DFT results

Formula; Symmetry; Case; experiment; Theory; Theoretical maximum bandgap in the neighbourhood of the Fermi energy [eV]; Theoretical highest occupied to lowest unoccupied eigenvalue gap [eV]
rhombohedral yttrium scandium aluminum nitride (Y2Sc2AlN5); R3m, rhombohedral; O incorporated on the N sublattice (next to 6 Y), 1 out of 15; -; r2SCAN; 0.558; 0.000
MgH4ZnO4; -; neutral O vacancy (3-fold site) in a sheet, 20 atoms/cell; -; HSE06@PBE; 4.036; 4.036
trigonal indium aluminum nitride (InAlN2); P3m1, trigonal; Sn incorporated on the Al sublattice, 1 out of 9; Al0.5In0.5N (alloy, wurtzite, P63mc): optical gap = 2.56 eV (film, sputtered on sapphire, degenerate n-type 10^20-10^21 cm-3, Burstein-Moss shifted); LDA; 0.792; 0.000
orthorhombic NaH2AlCO5; Imma, orthorhombic; P incorporated on the O sublattice (site 2 of 3), 1 out of 20; -; PBEsol; 2.533; 0.572